1. CoPt3Ni2 (C2/m, #12): GGA-PBEsol density of electronic states g(E) within roughly 0.2 eV on either side of the Fermi level 1.243 states/eV per atom, spin polarization ratio near the Fermi energy -63.08 %, maximum atom-resolved spin moment 1.922 Bohr magnetons
2. ordered Hf0.25Ti0.75Si (Pm, #6), +1.2% biaxial strain in the (001) plane: GGA-PBE density of electronic states g(E) within roughly 0.2 eV on either side of the Fermi level 0.306 states/eV per atom, E_strained − E_unstrained 3.648 meV atom⁻¹, average in-plane stress (σ_xx + σ_yy)/2 (tensile > 0) 3.212 GPa
3. AuPb4 (Ccce), on the lattice of AuSn4: TPSS density of electronic states g(E) within roughly 0.2 eV on either side of the Fermi level 0.458 states/eV per atom
4. Ag2CuSn (P3m1), at 2.5 GPa: r²SCAN density of electronic states g(E) within roughly 0.2 eV on either side of the Fermi level 0.331 states/eV per atom
5. HfTi2TaSi4 (Pmmm, #47): LDA density of electronic states g(E) within roughly 0.2 eV on either side of the Fermi level 0.598 states/eV per atom
6. TaW2N3 (P-6m2, #187), +2% biaxial strain in the (0001) plane, other dimensions held: GGA-PBEsol density of electronic states g(E) within roughly 0.2 eV on either side of the Fermi level 0.443 states/eV per atom
7. Ga2Sn (P63/mmc, #194): LDA (remark: doubtful) density of electronic states g(E) within roughly 0.2 eV on either side of the Fermi level 0.361 states/eV per atom
8. AlBAs2 (Cm): GGA-PBE density of electronic states g(E) within roughly 0.2 eV on either side of the Fermi level 0.150 states/eV per atom